Calculated properties

| Compound | Space group | Method | Result |
|---|---|---|---|
| LiCdP | R-3m | PBEsol | volume per atom 19 Å³/atom |
| HfTa2N | P4/nmm | r2SCAN | a 3.290 Å; c 11.16 Å; ρ 15.24 g/cm^3; mean distance to the closest neighbouring atom 2.311 Å |